Simulation summary

1. Na2LiAg2F5 (Imm2): DFT-PBE a-axis lattice constant 3.231 Å, unit cell dimension b 4.825 Å, c 17.28 Å, density 4.484 g/cc, ⟨d_NN⟩ 2.284 Å, shortest F nearest-neighbour distance 2.038 Å
2. MoSSe, sheet, +1% biaxial strain in its plane: Stillinger-Weber (force field) lowest q = 0 optical phonon frequency ν_opt (minus sign if imaginary) 201.3 cm-1
3. Hf2TiSnS8, 2D sheet, ε_biax = +3.2% in plane: DFT-PBEsol total energy per atom referenced to zero strain 19.70 meV per atom, mean in-plane 2D stress (positive = tensile) 2.605 N/m
4. FePt2Ni9 (P4/mmm), +2% equibiaxial strain in (110): CHGNet 0.3.0 (machine-learned potential) volume per atom 12 Å³/atom
5. InGa2AlS6 (R3): DFT-PBEsol formation energy -0.7 eV/atom
6. NbW3Si8 (Immm): DFT-PBE (remark: doubtful: the average over energy may be far from the value at the Fermi level itself, and can even change the other way) density of electronic states g(E) within roughly 0.4 eV on either side of the Fermi level 0.238 states/eV per atom
7. Mg2TlAlCl8 (Cmmm), at a pressure of 1.5 GPa: DFT-PBEsol conduction-band effective mass 0.55 m₀
8. LiAgClBr (P4/mmm): DFT-PBE a-axis lattice constant 3.956 Å, c 5.606 Å, density 4.356 g/cc, ⟨d_NN⟩ 2.797 Å, shortest Li nearest-neighbour distance 2.797 Å, longest Li–neighbour distance in the first coordination sphere 2.803 Å
9. NbWCr2N2 (P4/nmm), -1.5% biaxial strain in the (100) plane: DFT-PBEsol volume per atom 11 Å³/atom
10. MgGeZn4O6 (P3m1): DFT-PBE directionally averaged hole effective mass (harmonic mean) 3.084 m₀
11. PbCr2GeO6 (P4mm): DFT (LDA) density of electronic states g(E) within roughly 0.2 eV on either side of the Fermi level 0.412 states/eV per atom, degree of spin polarisation around E_F 99.42 %, largest on-site spin moment 1.586 μ_B
12. B2 ZrPd (Pm-3m): MACE-MPA-0 (machine-learned potential) volume per atom 19 Å³/atom
13. Fe7PtMnNi5 (P4mm): DFT-r2SCAN density of electronic states g(E) within roughly 0.4 eV on either side of the Fermi level 0.601 states/eV per atom, degree of spin polarisation around E_F -38.07 %, largest on-site spin moment 3.098 μ_B
14. CsAlS2 (Fd-3m): DFT-PBEsol formation energy -1.1 eV/atom
15. α-molybdenum(IV) telluride, at a pressure of 1.5 GPa: rev-vdW-DF2 lowest q = 0 optical phonon frequency ν_opt (minus sign if imaginary) 29.94 cm-1
16. Si2CGe (I-42d), +1.5% equibiaxial strain in (100): DFT-r2SCAN volume per atom 15 Å³/atom
17. ZrSSe, 2D sheet: DFT (LDA) lowest q = 0 optical phonon frequency ν_opt (minus sign if imaginary) 75.66 cm-1
18. Ag2CdSiSe4 (Aem2): MACE-MPA-0 (machine-learned potential) K_0 43 GPa
19. Co2PtNi9 (P4/mmm): DFT-PBEsol formation energy 0.0 eV/atom
20. InScO3 (R32): SevenNet-l3i5 (machine-learned potential) K_0 163 GPa
21. antifluorite dipotassium monoxide, -1.6% uniaxial strain parallel to [111]: DFT (LDA) total energy per atom referenced to zero strain 0.474 meV per atom, uniaxial stress (+ tensile, − compressive) -0.480 GPa
22. TaW3N4 (P-3m1): PET-OMat-S (machine-learned potential) formation energy -0.5 eV/atom
23. GeSiN2O (Cm), -3% uniaxial strain parallel to [010]: DFT-PBE longest Ge–neighbour distance in the first coordination sphere 1.859 Å, avg. transverse strain ε_T 0.643 %
24. GaAlP2 (P3m1): DFT-PBEsol isotropic shear modulus μ (Hill approximation) 47.89 GPa, Hill Young's modulus E_H 121.3 GPa, second-order elastic constant C11 157.5 GPa, second-order elastic constant C12 58.45 GPa, second-order elastic constant C13 41.66 GPa